First-principles data

| Compound | Symmetry | System | Functional | Lowest-energy site to core center distance [Å] |
|---|---|---|---|---|
| Ir | Fm-3m, cubic | S interstitial at the (1/2)⟨110⟩ dislocation of 60° character, 1/2⟨110⟩(111) slip system, dislocation line along ⟨110⟩, one defect every 8.1 Å along the dislocation | PBEsol | 3.2 |